At the transition-state theory on HSE06-D3(BJ)//r²SCAN+rVV10 with a ωB97M-V cluster correction level, the reaction O-H* + Al(OMe)3 → O-Al(OMe)2* + MeOH (first ligand exchange) on α-cristobalite SiO2(101) with 4.9 single silanols per nm² (1.63 nm² cell) (remark: r2SCAN+rVV10 missed its lab check on barriers) shows a log_10 k(100 °C) for barrier crossing by the adsorbed reactant (k in s⁻¹) of 7.9, a log_10 k(200 °C) for barrier crossing by the adsorbed reactant (k in s⁻¹) of 8.6, a log_10 k(300 °C) for barrier crossing by the adsorbed reactant (k in s⁻¹) of 9.1 and a log_10 k(400 °C) for barrier crossing by the adsorbed reactant (k in s⁻¹) of 9.4.